First-principles data

* Pd4AlSi (space group Pnma): DFT-r2SCAN magnetization M 0.00 μB per atom
* cubic double perovskite Ba2ZnUO6: DFT-r2SCAN magnetization M 0.00 μB per atom
* Ni2RhB (space group Pnma): DFT-r2SCAN magnetization M 0.23 μB per atom
* La4Ge7 (space group C2221): DFT-r2SCAN magnetization M 0.00 μB per atom
* Tb2Co2In (space group Cmmm): DFT-r2SCAN (remark: 4f moments left out) magnetization M 0.00 μB per atom
* NdPO4 (neodymium phosphate) (space group P6222): DFT-r2SCAN (remark: 4f moments left out) magnetization M 0.00 μB per atom
* La3O3Se (space group C2/m): r2SCAN+rVV10 (remark: the magnetic order is undecided) magnetization M 0.14 μB per atom
* RbLiMgO2 (space group C2/m): DFT-r2SCAN magnetization M 0.00 μB per atom
* ScZr (space group P-6m2): r2SCAN+rVV10 (remark: the magnetic order is undecided) magnetization M 0.14 μB per atom
* BaSrO2 (space group R-3m): DFT-HSE06 magnetization M 0.00 μB per atom
* CdIn4P4S (space group R3m): r2SCAN+rVV10 magnetization M 0.00 μB per atom
* Pb8RhSn7Te16 (space group P1): r2SCAN+rVV10 magnetization M 0.00 μB per atom
* Bi11MnF36 (space group C2): r2SCAN0 (remark: the magnetic order is undecided) magnetization M 0.08 μB per atom
* HfVGe (space group I4/mmm): DFT-PBEsol magnetization M 0.00 μB per atom
* Ti2MoIr (space group Fm-3m): DFT (LDA) magnetization M 0.00 μB per atom
* Cu2GeSe2S (space group Imm2): DFT-r2SCAN magnetization M 0.00 μB per atom